r2SCAN+rVV10 run on CH3(ads) on bare cubic-phase TaN(100), distorted, coverage 0.65 per nm², intact (remark: the thin slab distorts; the surface is metastable, as it has a lower form) finished: d_min(C_ads-Ta_surf) = 2.20 Å, largest change in d(C–H) from the free to the adsorbed molecule = 0.020 Å